DFT results

crystal & space group & theory & remark & result \\
\hline
LaYCrN4 & P21/m & r2SCAN & - & energy above hull 44 meV/atom; cohesive energy 5.70 eV/atom; density 5.52 g/cm³ \\
CaAg$_{2}$Ge & P4/nmm & r2SCAN & - & calculated band gap 0.00 eV \\
Cs$_{2}$NpI$_{2}$Br$_{4}$ & I4/mmm & r2SCAN+rVV10 & - & volume 39.9 Å³ per atom \\
K$_{2}$GaF$_{5}$ & C2/m & r2SCAN & - & electrons per atom (filled shells, F 2p) 5.7; band centre from the valence band top (filled shells, F 2p) -1.09 eV \\
Zr2MnAg & P4/mmm & r2SCAN & - & Curie temperature 1050 K; mean field temperature 1500 K; Curie Weiss temperature 1500 K; magnon bandwidth 489 meV \\
NaIr$_{3}$B$_{2}$ & P6/mmm & r2SCAN & - & interband ε2 (3 eV) 10; interband ε2 (5 eV) 8.1 \\
ScTiB4 & P6/mmm & r2SCAN & - & mean interband ε2 from 800 to 2500 nm 10 \\
K$_{2}$NdSmS$_{4}$ & P2/m & HSE06 & 4f levels left out & calculated least direct gap 3.12 eV \\
Tl$_{2}$USnTe$_{4}$ & P2/m & r2SCAN+rVV10 & - & calculated least direct gap 0.44 eV \\
Y$_{2}$CoIr$_{4}$P$_{3}$ & P-4m2 & r2SCAN & - & electrons per atom (filled shells, P 3p) 3.6; band centre from the Fermi level (filled shells, P 3p) -5.73 eV \\
NaPtO$_{3}$ & R-3 & r2SCAN & - & states at the Fermi level per eV per atom of its element (Pt 5d) 0.14; states at the Fermi level per eV per atom of its element (O 2p) 0.078 \\
ZrTiMo$_{14}$ & Cmmm & r2SCAN & - & formation energy -0.03 eV per atom \\
Ti$_{3}$Mo$_{2}$Ir & Cmmm & r2SCAN & - & interband ε2 (0.5 eV) 74; interband ε2 (0.75 eV) 47; interband ε2 (1 eV) 32; interband ε2 (1.25 eV) 19; interband ε2 (1.5 eV) 24; interband ε2 (2 eV) 27 \\
Mg & Im-3m & r2SCAN & - & states at the Fermi level 0.38 per eV per atom \\
K$_{2}$BiPaO$_{6}$ & Fm-3m & r2SCAN+SOC & - & valence split off energy 0.018 eV; valence spin splitting 0.00 meV; valence spin splitting coefficient α 0.00 eV Å; conduction spin splitting 0.00 meV; conduction spin splitting coefficient α 0.00 eV Å \\
Cs$_{2}$Ho$_{2}$HfTe$_{6}$ & C2/m & r2SCAN+rVV10 & - & volume 39.5 Å³ per atom \\
Sc2GeTe & R3m & r2SCAN & - & width of hyperbolic range 0.00 eV; mean interband ε2 from 800 to 2500 nm 13 \\
YNi$_{4}$P$_{3}$ & P4/mmm & r2SCAN & - & reflectance (450 nm) 40 %; reflectance (550 nm) 45 %; reflectance (633 nm) 45 %; reflectance (650 nm) 45 % \\
Sr$_{7}$Au$_{5}$ & C2/m & r2SCAN & - & plasma frequency 2.40 eV; rms Fermi velocity 3.96 ×10⁵ m/s; resistivity times mean free path 36.6 ×10⁻¹⁶ Ω m²; lowest plasma frequency 2.26 eV; highest plasma frequency 2.53 eV; resistivity times mean free path along best axis 33.0 ×10⁻¹⁶ Ω m² \\
Ag$_{2}$HgSnTeS$_{3}$ & Cm & r2SCAN+rVV10 & - & mean Bader basin volume (Ag) 22.2 Å³; mean Bader basin volume (Hg) 26.0 Å³; mean Bader basin volume (Sn) 20.5 Å³; mean Bader basin volume (Te) 37.5 Å³; mean Bader basin volume (S) 26.7 Å³ \\
C15H18N2O & P-1 & r2SCAN+rVV10 & - & mean Bader charge (C) 0.19 e; mean Bader charge (H) 0.06 e; mean Bader charge (O) -1.17 e; mean Bader charge (N) -1.33 e \\
KHgCrF$_{6}$ & P-31c & r2SCAN+U & - & nearest neighbours (Cr–F) 1.92 Å; nearest neighbours (Hg–F) 2.32 Å; nearest neighbours (K–F) 2.65 Å \\
Ag2CuF4 & Cmmm & r2SCAN & - & distance to the next valence band of its spin 0.19 eV \\
K2EuNb6F18 & R-3 & r2SCAN & - & electrons per atom (filled shells, Nb 4d) 3.2; band centre from the valence band top (filled shells, Nb 4d) -4.79 eV; electrons per atom (filled shells, F 2p) 5.6; band centre from the valence band top (filled shells, F 2p) -8.06 eV \\